First-principles data

formula & system & method & remark & initial-state O 1s binding energy relative to the average for oxygen in the defect-free film [eV] & initial-state contribution to the O 1s binding energy shift, referenced to the same atom with no defect present [eV] \\
\hline
amorphous InGaZnO4 with a low mass density of 4.75 g cm⁻³ & O atom (bonded to 2 In and 1 Ga; 2.72 Å from the defect) at an O vacancy holding one H (charge +1; as H on metal; the missing O was bonded to 1 In, 1 Ga and 1 Zn; nearest metals Zn at 1.8 Å, Ga at 2.2 Å, In at 2.2 Å, Ga at 3.2 Å and Zn at 3.7 Å) & DFT (r2SCAN) & not checked against measurements; a learned potential made the glass; without the cell's charged background, about 0.2 eV higher per unit of positive charge; with the core hole its sign may differ & -0.04 & -0.13 \\
In-Ga-Zn oxide (amorphous, 1:1:4 metal atomic ratio) & O atom (bonded to 2 Ga and 1 Zn; 2.91 Å from the defect) at an O vacancy holding one H (charge +1; as H on metal; the missing O was bonded to 2 Ga and 1 Zn; nearest metals Zn at 1.9 Å, Ga at 1.9 Å, Ga at 1.9 Å, Ga at 3.2 Å and Ga at 3.4 Å) & DFT (r2SCAN) & not checked against measurements; a learned potential made the glass; without the cell's charged background, about 0.2 eV higher per unit of positive charge; with the core hole its sign may differ & 0.27 & 0.32 \\
amorphous In-Ga-Zn oxide (In:Ga:Zn = 5:1:3) & O atom (neighbours Ga at 1.86 Å (which has 4 O), Zn at 1.98 Å (4 O), In at 2.19 Å (6 O), In at 2.21 Å (5 O); 3.99 Å from the defect) at an O vacancy (charge 0; the missing O was bonded to 3 In and 1 Zn; nearest metals In at 1.7 Å, In at 1.9 Å, Zn at 2.2 Å, In at 2.7 Å and In at 3.5 Å) & DFT (r2SCAN) & not checked against measurements; a learned potential made the glass; with the core hole its sign may differ & 0.46 & 0.50 \\
In-Ga-Zn oxide (amorphous, 5:1:6 metal atomic ratio) & O atom (bonded to 1 In and 3 Zn; 3.59 Å from the defect) at an O vacancy holding one H (charge +1; as H on metal; the missing O was bonded to 1 In, 1 Ga and 1 Zn; nearest metals Ga at 1.8 Å, In at 2.0 Å, Zn at 2.8 Å, In at 3.4 Å and Zn at 3.7 Å) & DFT (r2SCAN) & not checked against measurements; a learned potential made the glass; without the cell's charged background, about 0.2 eV higher per unit of positive charge; with the core hole its sign may differ & 0.10 & 0.02 \\
amorphous In-Ga-Zn oxide (In:Ga:Zn = 4:1:1) & O atom (bonded to 2 In and 2 Ga; 3.63 Å from the defect) at interstitial H (charge +1; as a hydroxyl; nearest metals Zn at 2.2 Å, Zn at 2.3 Å, In at 2.7 Å, In at 2.7 Å and In at 2.8 Å) & DFT (r2SCAN) & not checked against measurements; a learned potential made the glass; includes a lasting rearrangement of the glass; without the cell's charged background, about 0.2 eV higher per unit of positive charge; with the core hole its sign may differ & 0.40 & 0.05 \\
amorphous In-Zn oxide (In:Zn = 1:3) & O atom (bonded to 1 In and 3 Zn; 2.92 Å from the defect) at an O vacancy holding one H (charge +1; as H on metal; the missing O was bonded to 3 In and 1 Zn; nearest metals Zn at 2.0 Å, In at 2.1 Å, In at 2.2 Å, In at 2.7 Å and Zn at 2.8 Å) & DFT (r2SCAN) & not checked against measurements; a learned potential made the glass; without the cell's charged background, about 0.2 eV higher per unit of positive charge; with the core hole its sign may differ & 0.02 & -0.12 \\
In-Ga-Zn oxide (amorphous, 10:1:1 metal atomic ratio) & O atom (bonded to 3 In; to 4 In without the defect; 3.20 Å from the defect) at an O vacancy (charge +2; the missing O was bonded to 2 In and 1 Ga; nearest metals In at 2.0 Å, In at 2.2 Å, Ga at 2.3 Å, In at 3.6 Å and Zn at 3.8 Å) & DFT (r2SCAN) & not checked against measurements; a learned potential made the glass; includes a lasting rearrangement of the glass; without the cell's charged background, about 0.2 eV higher per unit of positive charge; with the core hole its sign may differ & 0.16 & 0.31 \\
Ga2O3 in the amorphous state & O atom (bonded to 3 Ga; 3.59 Å from the defect) at interstitial H (charge -1; as H on metal; nearest metals Ga at 1.6 Å, Ga at 1.7 Å, Ga at 2.5 Å, Ga at 2.6 Å and Ga at 3.2 Å) & DFT (r2SCAN) & not checked against measurements; a learned potential made the glass; usually not the lowest form at this charge; without the cell's charged background, about 0.2 eV higher per unit of positive charge; with the core hole its sign may differ & 0.03 & 0.05 \\
amorphous In-Ga-Zn oxide (In:Ga:Zn = 2:1:1) & O atom (bonded to 2 In, 1 Ga and 1 Zn; 3.51 Å from the defect) at an O vacancy (charge 0; the missing O was bonded to 3 In and 1 Zn; nearest metals Zn at 1.7 Å, In at 1.8 Å, In at 2.2 Å, In at 2.6 Å and Zn at 3.5 Å) & DFT (r2SCAN) & not checked against measurements; a learned potential made the glass; with the core hole its sign may differ & 0.31 & 0.07 \\
In-Ga-Zn oxide (amorphous, 2:3:1 metal atomic ratio) & O atom (bonded to 2 Ga and 1 Zn; 2.31 Å from the defect) at an O vacancy (charge 0; the missing O was bonded to 1 In and 3 Ga; nearest metals In at 1.8 Å, Ga at 2.0 Å, Ga at 2.3 Å, Ga at 2.3 Å and Zn at 3.5 Å) & DFT (r2SCAN) & not checked against measurements; a learned potential made the glass; with the core hole its sign may differ & 0.06 & 0.47 \\
In-Ga-Zn oxide (amorphous, 1:3:2 metal atomic ratio) & O atom (bonded to 2 Ga and 1 Zn; 2.87 Å from the defect) at interstitial H (charge -1; as a hydroxyl; nearest metals Ga at 2.4 Å, Zn at 2.5 Å, Zn at 2.5 Å, Zn at 2.7 Å and Ga at 2.7 Å) & DFT (r2SCAN) & not checked against measurements; a learned potential made the glass; metals trap two of the electrons, and in HSE06 such forms are almost never as stable as charge +1; includes a lasting rearrangement of the glass; without the cell's charged background, about 0.2 eV higher per unit of positive charge; with the core hole its sign may differ & 0.04 & -0.01 \\
In-Ga-Zn oxide (amorphous, 2:1:2 metal atomic ratio) & O atom (bonded to 1 In and 3 Zn; 2.74 Å from the defect) at an O vacancy (charge 0; the missing O was bonded to 1 In, 1 Ga and 2 Zn; nearest metals Zn at 1.5 Å, Ga at 1.7 Å, In at 1.9 Å, Zn at 2.6 Å and Zn at 3.6 Å) & DFT (r2SCAN) & not checked against measurements; a learned potential made the glass; with the core hole its sign may differ & -0.08 & 0.03 \\
amorphous InZnO_x (In/Zn = 5/1) & O atom (neighbours In at 2.11 Å (which has 5 O), In at 2.13 Å (6 O), In at 2.30 Å (5 O), In at 2.38 Å (6 O); 1.7 Å from the defect) at an O vacancy (charge +2; the missing O was bonded to 3 In; nearest metals In at 2.0 Å, In at 2.3 Å, In at 2.7 Å, In at 3.2 Å and In at 3.3 Å) & DFT (r2SCAN) & not checked against measurements; a learned potential made the glass; without the cell's charged background, about 0.2 eV higher per unit of positive charge; with the core hole its sign may differ & 0.81 & 0.88 \\
In-Ga-Zn oxide (amorphous, 4:2:3 metal atomic ratio) & O atom (bonded to 1 In and 2 Zn; to 1 In and 3 Zn without the defect; 3.32 Å from the defect) at an O vacancy (charge +2; the missing O was bonded to 1 In, 1 Ga and 1 Zn; nearest metals Zn at 2.0 Å, Ga at 2.5 Å, In at 2.5 Å, Zn at 3.2 Å and Ga at 3.6 Å) & DFT (r2SCAN) & not checked against measurements; a learned potential made the glass; without the cell's charged background, about 0.2 eV higher per unit of positive charge; with the core hole its sign may differ & -0.12 & -0.42 \\